formula & space group & case & theory & remark & result & experimental value \\
\hline
InGa$_{3}$As$_{2}$Sb$_{2}$ & #6 & under biaxial strain of -2% in the (001) plane & DFT (PBE) & doubtful & N(E) within ~0.2 eV of E$_{F}$ 0.078 states/eV per atom & - \\
Nb$_{2}$AsP & #44 & shear strain of +3% between the [010] and [100] directions & DFT (PBE) & doubtful & N(E) within ~0.2 eV of E$_{F}$ 0.173 states/eV per atom; average v$_{F}$ 3.080 10⁵ m/s & - \\
Co$_{3}$PtSi$_{4}$ & #146 & - & DFT (PBE) & - & N(E) within ~0.2 eV of E$_{F}$ 0.432 states/eV per atom & - \\
CoPdGeSi & #31 & - & DFT (PBE) & - & N(E) within ~0.2 eV of E$_{F}$ 0.338 states/eV per atom & - \\
CoAuGeSi & Pmn21 & - & DFT (PBE) & - & N(E) within ~0.2 eV of E$_{F}$ 0.387 states/eV per atom & - \\
Ti$_{3}$PdSi$_{4}$ & #6 & under biaxial strain of +2% in the (001) plane & DFT (r2SCAN) & - & N(E) within ~0.2 eV of E$_{F}$ 0.588 states/eV per atom; E$_{strained}$ − E$_{unstrained}$ 6.577 meV atom⁻¹; direction-averaged in-plane stress σ$_{ip}$ (positive for tension) 3.807 GPa & - \\
PdNiSi$_{2}$ & #31 & - & DFT (r2SCAN) & - & N(E) within ~0.2 eV of E$_{F}$ 0.290 states/eV per atom & - \\
AuCuIn & #63 & - & DFT (PBE) & - & N(E) within ~0.2 eV of E$_{F}$ 0.277 states/eV per atom & - \\
Pt$_{3}$SSe$_{5}$ & #156 & - & DFT (PBEsol) & - & N(E) within ~0.2 eV of E$_{F}$ 0.226 states/eV per atom & - \\
ZrV$_{2}$N$_{3}$ & #164 & - & DFT (PBE) & - & N(E) within ~0.2 eV of E$_{F}$ 0.744 states/eV per atom & - \\
CoNiAl & #156 & under biaxial strain of -1.5% in the (10$\bar{1}$0) plane & DFT (PBEsol) & - & N(E) within ~0.2 eV of E$_{F}$ 1.073 states/eV per atom; average v$_{F}$ 2.150 10⁵ m/s; spin polarization near the Fermi level -34.27 %; highest spin magnetic moment among all atomic sites 0.913 μ_B; direction-averaged in-plane stress σ$_{ip}$ (positive for tension) -4.473 GPa & - \\
Pt & - & - & DFT (PBE) & - & N(E) within ~0.2 eV of E$_{F}$ 1.888 states/eV per atom; average v$_{F}$ 4.016 10⁵ m/s; G$_{VRH}$ 54.27 GPa; Hill Young's modulus E$_{H}$ 151.7 GPa; C11 301.8 GPa; C12 218.3 GPa & shear modulus 64 GPa (approximate, depends on sample preparation), Young's modulus 170 GPa (fcc, 293 K), C11 346.7 GPa (fcc, 298 K), C12 251 GPa (cubic, single crystal, 298 K) \\
ZrNbN$_{2}$ & #123 & under biaxial strain of +2.4% in the (001) plane & AM05 & - & N(E) within ~0.2 eV of E$_{F}$ 0.475 states/eV per atom & - \\
cubic K₂WAgBr₆ & Fm-3m & - & vdW-DF-C09 & - & N(E) within ~0.2 eV of E$_{F}$ 1.162 states/eV per atom & - \\
SrCo$_{2}$CO & #69 & - & RPBE & - & N(E) within ~0.2 eV of E$_{F}$ 0.459 states/eV per atom; spin polarization near the Fermi level -1.58 %; highest spin magnetic moment among all atomic sites 0.123 μ_B & - \\
PtSe$_{2}$ & #164 & in the unit cell of PtS$_{2}$ & LDA (VWN) & - & N(E) within ~0.2 eV of E$_{F}$ 0.293 states/eV per atom; average v$_{F}$ 5.475 10⁵ m/s & - \\
Hg$_{3}$NF$_{3}$ & #221 & - & DFT (PBE) & - & N(E) within ~0.2 eV of E$_{F}$ 0.106 states/eV per atom & - \\
Co3PdSi4 & R3 & +0.5% uniaxial strain along [0001] & DFT (PBE) & - & N(E) within ~0.2 eV of E$_{F}$ 0.437 states/eV per atom; E$_{strained}$ − E$_{unstrained}$ 0.218 meV atom⁻¹; tension-positive uniaxial stress 1.174 GPa & - \\
MnBi2SnO6 & Cm & - & DFT (r2SCAN) & - & N(E) within ~0.2 eV of E$_{F}$ 0.084 states/eV per atom; spin polarization near the Fermi level 26.25 %; highest spin magnetic moment among all atomic sites 3.939 μ_B & - \\
CrFeCo4Ge2 & R-3m & +2% biaxial strain in the (0001) plane & DFT (PBE) & doubtful: the average over energy may be far from the value at the Fermi level itself, and can even change the other way & N(E) within ~0.2 eV of E$_{F}$ 0.387 states/eV per atom; spin polarization near the Fermi level 63.12 % & - \\
B2CoNi & P4/mmm & - & DFT (PBE) & - & N(E) within ~0.2 eV of E$_{F}$ 0.454 states/eV per atom; average v$_{F}$ 4.222 10⁵ m/s; spin polarization near the Fermi level 18.27 %; highest spin magnetic moment among all atomic sites 0.574 μ_B; direction-averaged Drude plasma frequency 6.168 eV; bare in-plane plasma frequency ω$_{p}$,ab 6.506 eV & - \\
Cd4SSe3 & P4/mmm & - & SCAN & doubtful & N(E) within ~0.2 eV of E$_{F}$ 0.048 states/eV per atom & - \\
NbW$_{2}$Ta & #99 & - & WC & - & N(E) within ~0.2 eV of E$_{F}$ 0.596 states/eV per atom; average v$_{F}$ 7.226 10⁵ m/s & - \\
TiVO$_{4}$ & #119 & in the unit cell of TiNbO$_{4}$ & DFT (r2SCAN) & - & N(E) within ~0.2 eV of E$_{F}$ 0.605 states/eV per atom; spin polarization near the Fermi level 100 %; highest spin magnetic moment among all atomic sites 0.905 μ_B & - \\
FeCoPdAu & Pmmm & on the lattice of FeCoPdNi & DFT (PBE) & - & N(E) within ~0.2 eV of E$_{F}$ 0.726 states/eV per atom; average v$_{F}$ 3.663 10⁵ m/s; spin polarization near the Fermi level -66.75 %; highest spin magnetic moment among all atomic sites 2.900 μ_B & - \\
Co$_{4}$HfZrSi$_{4}$ & #65 & - & DFT (PBEsol) & - & N(E) within ~0.2 eV of E$_{F}$ 0.521 states/eV per atom & - \\
Sr2CoMoO6 & Fm-3m & at 4.5 GPa & DFT (PBE) & - & N(E) within ~0.2 eV of E$_{F}$ 0.374 states/eV per atom & - \\
Cu & - & under biaxial strain of +0.8% in the (001) plane & DFT (PBE) & - & N(E) within ~0.2 eV of E$_{F}$ 0.306 states/eV per atom; average v$_{F}$ 10.86 10⁵ m/s; E$_{strained}$ − E$_{unstrained}$ 0.740 meV atom⁻¹ & - \\
Pt2Si3C3Sn2 & P3m1 & - & optB86b-vdW & - & N(E) within ~0.2 eV of E$_{F}$ 0.287 states/eV per atom & - \\
FePd$_{3}$Cu$_{3}$Al & #115 & under biaxial strain of +2.4% in the (001) plane & DFT (PBEsol) & - & N(E) within ~0.2 eV of E$_{F}$ 0.691 states/eV per atom; spin polarization near the Fermi level -64.08 %; highest spin magnetic moment among all atomic sites 3.112 μ_B; E$_{strained}$ − E$_{unstrained}$ 8.518 meV atom⁻¹; direction-averaged in-plane stress σ$_{ip}$ (positive for tension) 3.979 GPa & - \\
θ-TaN & P-6m2 & +1.5% biaxial strain in the (0001) plane & DFT (r2SCAN) & - & N(E) within ~0.2 eV of E$_{F}$ 0.029 states/eV per atom; E$_{strained}$ − E$_{unstrained}$ 12.02 meV atom⁻¹; direction-averaged in-plane stress σ$_{ip}$ (positive for tension) 11.80 GPa & - \\
Li$_{2}$FeCoO$_{4}$ & #10 & - & AM05 & - & N(E) within ~0.2 eV of E$_{F}$ 0.457 states/eV per atom; spin polarization near the Fermi level -11.35 %; highest spin magnetic moment among all atomic sites 3.667 μ_B & - \\